DFT results

Within DFT (r2SCAN), NbV$_2$Ru in Fm$\bar{3}$m, cubic is found to have a mean Bader basin volume (Nb) of 15.6 Å³, a mean Bader basin volume (V) of 10.7 Å³ and a mean Bader basin volume (Ru) of 20.1 Å³.
CsRb$_2$TcBr$_8$ in P2/m, monoclinic was studied in r2SCAN+rVV10, where its mean Bader basin volume (Cs) equals 40.4 Å³, its mean Bader basin volume (Rb) equals 26.0 Å³, its mean Bader basin volume (Tc) equals 13.9 Å³ and its mean Bader basin volume (Br) equals 36.3 Å³.
Ca$_3$Fe$_2$Re$_2$O$_{12}$ in P1, triclinic was studied in r2SCAN+U, where its mean Bader basin volume (Ca) equals 11.2 Å³, its mean Bader basin volume (Fe) equals 8.7 Å³, its mean Bader basin volume (Re) equals 8.7 Å³ and its mean Bader basin volume (O) equals 13.1 Å³.
Ca$_2$CuO$_2$F$_2$ in I4/mmm, tetragonal was studied in r2SCAN+U, where its mean Bader basin volume (Ca) equals 11.2 Å³, its mean Bader basin volume (Cu) equals 12.2 Å³, its mean Bader basin volume (O) equals 12.4 Å³ and its mean Bader basin volume (F) equals 13.8 Å³.
Within DFT (r2SCAN), Pd$_2$AuGa in P4/mmm, tetragonal is found to have a mean Bader basin volume (Pd) of 15.8 Å³, a mean Bader basin volume (Au) of 18.3 Å³ and a mean Bader basin volume (Ga) of 11.1 Å³.
Within DFT (r2SCAN), Mg8GaSn2 in C2/m is found to have a mean Bader basin volume (Mg) of 10.1 Å³, a mean Bader basin volume (Ga) of 52.9 Å³ and a mean Bader basin volume (Sn) of 55.8 Å³.
Within DFT (r2SCAN), Zr$_3$Rh$_2$Cu in Cmmm, orthorhombic is found to have a mean Bader basin volume (Zr) of 14.2 Å³, a mean Bader basin volume (Rh) of 22.5 Å³ and a mean Bader basin volume (Cu) of 17.8 Å³.
Sc$_4$GeTe$_3$ in I4/mmm, tetragonal was studied in DFT (r2SCAN), where its mean Bader basin volume (Sc) equals 12.4 Å³, its mean Bader basin volume (Ge) equals 34.1 Å³ and its mean Bader basin volume (Te) equals 37.5 Å³.
Within r2SCAN+U, RbSrNpBr$_6$ in P$\bar{3}$1c, trigonal is found to have a mean Bader basin volume (Rb) of 30.8 Å³, a mean Bader basin volume (Sr) of 19.8 Å³, a mean Bader basin volume (Np) of 22.5 Å³ and a mean Bader basin volume (Br) of 46.2 Å³.
K$_3$AgSn$_3$Se$_8$ in P4/nbm, tetragonal was studied in r2SCAN+rVV10, where its mean Bader basin volume (K) equals 20.7 Å³, its mean Bader basin volume (Ag) equals 23.2 Å³, its mean Bader basin volume (Sn) equals 20.0 Å³ and its mean Bader basin volume (Se) equals 35.8 Å³.
Within DFT (r2SCAN), Y2AuZn in Pm is found to have a mean Bader basin volume (Y) of 17.2 Å³, a mean Bader basin volume (Au) of 32.9 Å³ and a mean Bader basin volume (Zn) of 26.7 Å³.
Within DFT (r2SCAN), RhAsTe in Pca2$_1$, orthorhombic is found to have a mean Bader basin volume (Rh) of 17.2 Å³, a mean Bader basin volume (As) of 18.8 Å³ and a mean Bader basin volume (Te) of 23.8 Å³.
Within DFT (r2SCAN), scandium orthoniobate in Pnc2, orthorhombic is found to have a mean Bader basin volume (Sc) of 8.5 Å³, a mean Bader basin volume (Nb) of 9.1 Å³ and a mean Bader basin volume (O) of 13.1 Å³.
Within r2SCAN+rVV10, BaBi$_2$O$_4$ in R$\bar{3}$m, rhombohedral is found to have a mean Bader basin volume (Ba) of 23.9 Å³, a mean Bader basin volume (Bi) of 24.9 Å³ and a mean Bader basin volume (O) of 17.0 Å³.
Within r2SCAN+rVV10, C$_{19}$H$_{12}$O$_2$S in P$\bar{1}$, triclinic is found to have a mean Bader basin volume (C) of 10.1 Å³, a mean Bader basin volume (H) of 6.3 Å³, a mean Bader basin volume (O) of 17.9 Å³ and a mean Bader basin volume (S) of 23.5 Å³.
Within DFT (r2SCAN), W$_{10}$Si$_3$B$_3$ in Fmm2, orthorhombic is found to have a mean Bader basin volume (W) of 14.3 Å³, a mean Bader basin volume (Si) of 13.0 Å³ and a mean Bader basin volume (B) of 9.0 Å³.
ScTi$_5$Ru$_6$ in Immm, orthorhombic was studied in DFT (r2SCAN), where its mean Bader basin volume (Sc) equals 9.3 Å³, its mean Bader basin volume (Ti) equals 9.3 Å³ and its mean Bader basin volume (Ru) equals 20.1 Å³.
Sc$_4$Co$_3$Pt in Pmmm, orthorhombic was studied in DFT (r2SCAN), where its mean Bader basin volume (Sc) equals 10.6 Å³, its mean Bader basin volume (Co) equals 20.3 Å³ and its mean Bader basin volume (Pt) equals 25.8 Å³.
Cu$_5$Zn$_3$ in Cmmm, orthorhombic was studied in DFT (r2SCAN), where its mean Bader basin volume (Cu) equals 12.3 Å³ and its mean Bader basin volume (Zn) equals 12.0 Å³.
Within r2SCAN+rVV10, K$_3$Pu$_2$ZrTe$_6$ in C2/m, monoclinic is found to have a mean Bader basin volume (K) of 22.3 Å³, a mean Bader basin volume (Pu) of 23.8 Å³, a mean Bader basin volume (Zr) of 16.4 Å³ and a mean Bader basin volume (Te) of 48.1 Å³.
K3PrEr2Se6 in C2/m was studied in r2SCAN+rVV10, where its mean Bader basin volume (K) equals 21.3 Å³, its mean Bader basin volume (Pr) equals 20.5 Å³, its mean Bader basin volume (Er) equals 15.8 Å³ and its mean Bader basin volume (Se) equals 38.5 Å³.
Mg$_2$CrTa$_2$O$_8$ in P$\bar{1}$, triclinic was studied in r2SCAN+U, where its mean Bader basin volume (Mg) equals 4.7 Å³, its mean Bader basin volume (Cr) equals 10.2 Å³, its mean Bader basin volume (Ta) equals 9.4 Å³ and its mean Bader basin volume (O) equals 13.7 Å³.
Within r2SCAN+rVV10, AgAuBr$_3$ in P$\bar{1}$, triclinic is found to have a mean Bader basin volume (Ag) of 19.5 Å³, a mean Bader basin volume (Au) of 22.3 Å³ and a mean Bader basin volume (Br) of 31.3 Å³.
Ba$_2$Pt$_4$CuZn$_3$ in P$\bar{4}$m2, tetragonal was studied in DFT (r2SCAN), where its mean Bader basin volume (Ba) equals 23.6 Å³, its mean Bader basin volume (Pt) equals 24.8 Å³, its mean Bader basin volume (Cu) equals 14.6 Å³ and its mean Bader basin volume (Zn) equals 13.8 Å³.
Within r2SCAN+U, CoMnGaO$_4$ in P4$_1$22, tetragonal is found to have a mean Bader basin volume (Co) of 11.3 Å³, a mean Bader basin volume (Mn) of 7.8 Å³, a mean Bader basin volume (Ga) of 7.0 Å³ and a mean Bader basin volume (O) of 12.1 Å³.
Within DFT (r2SCAN), Fe$_8$Al$_2$Si in C2/m, monoclinic is found to have a mean Bader basin volume (Fe) of 12.8 Å³, a mean Bader basin volume (Al) of 7.8 Å³ and a mean Bader basin volume (Si) of 14.0 Å³.
Within r2SCAN+rVV10, C$_{12}$H$_{16}$Cl$_2$CuN$_4$O$_2$ in P$\bar{1}$, triclinic is found to have a mean Bader basin volume (N) of 13.7 Å³, a mean Bader basin volume (H) of 5.9 Å³, a mean Bader basin volume (Cu) of 10.8 Å³, a mean Bader basin volume (C) of 8.9 Å³, a mean Bader basin volume (O) of 13.6 Å³ and a mean Bader basin volume (Cl) of 30.2 Å³.
Ti$_3$Ru$_4$Al in I4/mmm, tetragonal was studied in DFT (r2SCAN), where its mean Bader basin volume (Ti) equals 9.0 Å³, its mean Bader basin volume (Ru) equals 20.0 Å³ and its mean Bader basin volume (Al) equals 6.0 Å³.
Y6Mn2Ga in Immm was studied in DFT (r2SCAN), where its mean Bader basin volume (Y) equals 22.6 Å³, its mean Bader basin volume (Mn) equals 31.9 Å³ and its mean Bader basin volume (Ga) equals 40.6 Å³.
Y$_2$MgInC in P4/mmm, tetragonal was studied in DFT (r2SCAN), where its mean Bader basin volume (Y) equals 16.9 Å³, its mean Bader basin volume (Mg) equals 7.1 Å³, its mean Bader basin volume (In) equals 44.6 Å³ and its mean Bader basin volume (C) equals 23.1 Å³.
BaAg$_3$F$_{12}$ in R$\bar{3}$c, rhombohedral was studied in DFT (r2SCAN), where its mean Bader basin volume (Ag) equals 14.6 Å³, its mean Bader basin volume (Ba) equals 22.7 Å³ and its mean Bader basin volume (F) equals 13.8 Å³.
Within r2SCAN+rVV10, AlTe in P-6m2 is found to have a mean Bader basin volume (Al) of 11.7 Å³ and a mean Bader basin volume (Te) of 47.6 Å³.